DFT results

Within LAK on r2SCAN geometries, a Zn atom (neighbours O at 1.93, 1.96, 1.99 and 2.11 Å; H at 1.72 Å; nearest metal Ga at 2.67 Å; 1.72 Å from the defect) at interstitial H (charge 0; as H on metal; nearest metals Zn at 1.7 Å, Zn at 1.7 Å, Ga at 3.0 Å, Zn at 3.3 Å and In at 3.4 Å) in amorphous InGaZnO4 of low density (5.53 g/cm³) (remark: a learned potential made the glass; the structure isn't a minimum in HSE06; the isotropic part lacks core polarization; this form is never the stable one in HSE06) is found to have an isotropic ⁶⁷Zn hyperfine coupling constant of -42.8 MHz, a ⁶⁷Zn hyperfine coupling Axx (smallest-magnitude principal value) of -32.6 MHz, an intermediate-magnitude principal value of the ⁶⁷Zn hyperfine tensor of -34.2 MHz and a largest-magnitude principal value of the ⁶⁷Zn hyperfine tensor of -61.6 MHz.
A Zn atom (neighbours O at 1.93, 1.97 and 2.06 Å; nearest metal Ga at 2.97 Å; 1.91 Å from the defect) at an O vacancy (charge +1; the missing O was bonded to 1 Ga and 3 Zn; nearest metals Ga at 1.8 Å, Zn at 1.9 Å, Zn at 2.3 Å, Zn at 2.7 Å and Zn at 3.0 Å) in amorphous In-Ga-Zn oxide (In:Ga:Zn = 1:3:6) was studied in HSE06 on r2SCAN geometries (remark: not checked against measurements; a learned potential made the glass; the isotropic part lacks core polarization; this form is never the stable one in HSE06), where its isotropic ⁶⁷Zn hyperfine coupling constant equals 130 MHz, its ⁶⁷Zn hyperfine coupling Axx (smallest-magnitude principal value) equals 121 MHz, its intermediate-magnitude principal value of the ⁶⁷Zn hyperfine tensor equals 124 MHz and its largest-magnitude principal value of the ⁶⁷Zn hyperfine tensor equals 146 MHz.